DFT results

When Fr4TlIBr4 (space group P4mm) is calculated with r2SCAN+rVV10, the volume per atom is 40 A^3/atom.
When N$_3$TaZr (space group #62) is calculated with r2SCAN, the formation energy per atom is -1.5 eV/atom.